At the DFT-HSE06 level, O vacancy with added N near the amorphous SiO<sub>2</sub>/amorphous InGaZnO<sub>4</sub> interface (1.3 angstroms inside the InGaZnO<sub>4</sub> (amorphous) from interface 1) (remark: one site in one model; one charge is only metastable; the glass itself may hold the carrier; the passivant doesn't stay bonded at the defect; includes a wider rearrangement of the stack; an unsure charge correction; this method missed its lab check) shows a (+4/+3) charge transition level above the VBM of amorphous InGaZnO<sub>4</sub> of 2.68 eV.
At the TASK level, a V_O + NH complex near the a-Al<sub>2</sub>O<sub>3</sub>/a-InGaZnO<sub>4</sub> interface (1.5 angstroms inside the InGaZnO<sub>4</sub> (amorphous) from interface 1) (remark: one site in one model; a metastable level in HSE06; the glass itself may hold the carrier; the passivant doesn't stay bonded at the defect; includes a wider rearrangement of the stack; an unsure charge correction; the same calculation in HSE06 missed its lab check) shows a (+4/+3) charge transition level above the VBM of amorphous InGaZnO<sub>4</sub> of 0.69 eV.